Simulation summary

[Ce(C2H7O7P2)(H2O)6]²⁺ complex in water, square antiprismatic, doublet, ligand bound by 2 phosphoryl O, protonated at alcohol O and phosphoryl O ×3; ligand, in any protonation state: 1-hydroxyethane-1,1-diphosphonate | B3LYP-D4/C-PCM with 12 explicit outer waters | mean coordination bond length ⟨Ce–O(phosphoryl)⟩: 2.434 Å | average Ce–OH₂ bond length: 2.621 Å | number of solute–H···OH₂ hydrogen bonds to the outer waters: 14 | number of hydrogen bonds accepted from outer-sphere water molecules: 6